Task: estimate the r2SCAN+rVV10 result for antipolar orthorhombic (Pbca) HfO2 doped with 6.25 cat.% Gd, charge-compensated by oxygen vacancies on 1.56% of the O sites (+1% biaxial strain relative to the polar phase's (111) plane, lowest-energy orientation for this phase, one Hf30Gd2O63 SQS cell).
Answer: mean atomic charge of Gd from Bader analysis 2.22 e, mean atomic charge of Hf from Bader analysis 2.73 e and mean atomic charge of O from Bader analysis -1.37 e